DFT results

formula	symmetry	functional	mean Bader charge (Ti) [e]	mean Bader charge (Nb) [e]	mean Bader charge (Mn) [e]
Mn2NbTi	Fm-3m	r²SCAN	1.23	0.55	-0.89